With PET-MAD, by classical dynamics, we obtain for InN (Pbca) (temperature: 1600) a mean linear thermal expansion from 300 K to 1600 K in dynamics under a universal potential of 6.4 10⁻⁶/K.